With DFT (r2SCAN), we obtain for tetragonal BiZr2 in I4/mmm, No. 139 a cell volume per atom of 24 Å³ per atom.
With r²SCAN+U, we obtain for orthorhombic Cl2FFe in Pnna, No. 52 a cell volume per atom of 20 Å³ per atom.
Calculations on orthorhombic Au2MgSc3 in Pmc21, No. 26 with DFT (r2SCAN) yield a cell volume per atom of 21 Å³ per atom.
Calculations on tetragonal MgYZr2 in P4mm, No. 99 with DFT (r2SCAN) yield a cell volume per atom of 25 Å³ per atom.
With DFT (r2SCAN), we obtain for monoclinic BaO8P2Th in C2, No. 5 a cell volume per atom of 15 Å³ per atom.
With DFT (r2SCAN), we obtain for monoclinic Cu2Pd4Zr3 in C2/m, No. 12 a cell volume per atom of 17 Å³ per atom.
Calculations on Pd6Au3In in P21/m with DFT (r2SCAN) yield a cell volume per atom of 16 Å³ per atom.
With DFT (r2SCAN), we obtain for orthorhombic BaF11Np2 in Ibam, No. 72 a cell volume per atom of 20 Å³ per atom.
With DFT (r2SCAN), we obtain for monoclinic As8Fe3Ni in P2/m, No. 10 a cell volume per atom of 16 Å³ per atom.
With DFT (r2SCAN), we obtain for SrLaCu2As2 in P-3m1 a cell volume per atom of 22 Å³ per atom.
Calculations on cubic Al3FeSr in Pm-3m, No. 221 with DFT (r2SCAN) yield a cell volume per atom of 20 Å³ per atom.
With DFT (r2SCAN), we obtain for orthorhombic ordered PtGe0.5Si0.5 in Pmc21, No. 26 a cell volume per atom of 16 Å³ per atom.
With DFT (r2SCAN), we obtain for Zr3Te in P21/m a cell volume per atom of 23 Å³ per atom.
Calculations on tetragonal OsPdSb2Ti2 in I-42d, No. 122 with DFT (r2SCAN) yield a cell volume per atom of 19 Å³ per atom.
With DFT (r2SCAN), we obtain for monoclinic Ac3Pt4Si2 in C2/m, No. 12 a cell volume per atom of 24 Å³ per atom.
With r²SCAN+rVV10, we obtain for orthorhombic Br4GaNa3 in Cmmm, No. 65 a cell volume per atom of 27 Å³ per atom.